First-principles data

Crystal & System & Functional & Remark & Transition-state energy referenced to the vapour-phase reactant [eV] \\
\hline
decomposition of surface-bound HCOOH to surface-bound HCOO and H on Mo(110) with 2.7 coadsorbed N(CH3)2 per nm² & cell cross-section 1.12 nm^2 & RPBE//rev-vdW-DF2 & any barrier to entering the layer is left out & -0.06 \\